Calculated properties

At the ωB97X-D3(BJ) level, the reactant-complex minimum on the gas-phase potential energy surface for C6H5NH2 + SiCl(OSiH3)3 → HCl + Si(OSiH3)3(NHC6H5) (singlet; second reactant: a molecular model of a chloride; surface modeled: silica) shows a d(Si–N) for the bond formed by the reaction of 3.46 Å and a Mayer bond index of the Si-N bond that the reaction creates of 0.00.
At the ωB97M-V//ωB97X-D3(BJ) level, the dissociative attachment process e + C6F12O → F⁻ + CF3CFC(O)CF(CF3)2 in the gas phase (parent molecule: perfluoro(2-methyl-3-pentanone)) (remark: not checked against measurements) shows a thermodynamic threshold energy at 0 K of 1.19 eV.